Within r²SCAN, MgSO3·5H2O (space group P1) is found to have a G-modulus of 17 GPa and an elastic modulus (E) of 44 GPa.
Nb7S9 (space group R3, no. 146) was studied in r2SCAN+rVV10, where its G-modulus equals 80 GPa and its elastic modulus (E) equals 197 GPa.
Within r2SCAN+U, Mn3SiO8 (space group C2/m) is found to have a G-modulus of 147 GPa and an elastic modulus (E) of 372 GPa.
Within r²SCAN, Fe4Rh3Pd (space group Im-3m, no. 229) is found to have a G-modulus of 51 GPa and an elastic modulus (E) of 141 GPa.
Within r²SCAN, Cs2Mn3S4 (space group Ibam, no. 72) is found to have a G-modulus of 18 GPa and an elastic modulus (E) of 44 GPa.
Pt2Al3Si (space group R3m, no. 160) was studied in r²SCAN, where its G-modulus equals 36 GPa and its elastic modulus (E) equals 101 GPa.
Within GGA-PBEsol, Zr3CoC3 (space group Pmmm) is found to have a G-modulus of 134 GPa and an elastic modulus (E) of 332 GPa.
Within r²SCAN, CsGaTe2 (space group C2/c, no. 15) is found to have a G-modulus of 5 GPa and an elastic modulus (E) of 14 GPa.